Simulation summary

Task: estimate the r²SCAN+rVV10 result for the (210) surface plane of nickel iridium germanide (Ni3IrGe4) (Pm, monoclinic) (spin-paired calculation).
Answer: E_surf 1.83 J m-2

Task: estimate the r²SCAN+rVV10 result for LiZnGaSi3S3 (C2/m, monoclinic).
Answer: calculated band gap Eg 0.93 eV